[DFT-r2SCAN] Ca2Pt2Ag(101) surface [Immm, no. 71], Ca termination above 2 Pt: workfunction = 2.4 eV
[DFT-HSE06] C [Fd-3m], As on C's site next to Mg on C's site: association energy (Fermi level at the valence band maximum, energy cost of separating the pair) = 1.39 eV, association energy (Fermi level in the middle of the gap, energy cost of separating the pair) = 2.42 eV, association energy (Fermi level at the conduction band minimum, energy cost of separating the pair) = 1.89 eV, association energy (neutral pair from neutral constituents, energy cost of separating the pair) = 5.41 eV
[r²SCAN with HSE06 band edges] Mg2SeS [P3m1, no. 156], Mg_i (remark: further charges may be stable): number of unpaired electrons in the +2 charge state = 0.00, number of unpaired electrons in the +1 charge state = 1
[r²SCAN+rVV10] In2VTe4(0001) surface [P-3m1, no. 164], Te termination above In: cleavage energy per unit area = 15.7 meV Å⁻², direction-averaged surface stress (tensile positive) = 0.0 N/m
[DFT-HSE06] 4H-SiC [P63mc], vacancy of Si next to a vacancy of Si (remark: v_Si–v_Si(0) can rearrange into a lower defect; another spin is within 0.1 eV): total magnetic moment in charge state 0 = 2 Bohr magnetons
[r²SCAN+rVV10] HgCdS2(10-14) surface [R3m, no. 160], half a plane of HgCd termination above 2 S: mean E_surf = 0.51 J m-2, mean tensile surface stress τ (in-plane average) = 0.0 N/m
[DFT-r2SCAN] Sc6Sn2O [Fm-3m], (111) surface, ending in half a plane of O over Sc3Sn: direction-averaged surface stress (tensile positive) = 0.3 N/m
[RPA+ on HSE06's orbitals] zirconia, migration of the magnesium interstitial, monoclinic, charge state +2 (remark: this method missed its lab check): activation energy for 3D migration = 2.61 eV